ruthenocene on a clean ruthenium (0001) surface, molecular adsorption, coverage 0.99 nm⁻² / r²SCAN+rVV10 (remark: partly dissociated, with a bond stretched by over 18%) / largest change in ruthenium-carbon bond length on adsorption: 2.536 angstrom / largest change in carbon-hydrogen bond length on adsorption: 0.054 angstrom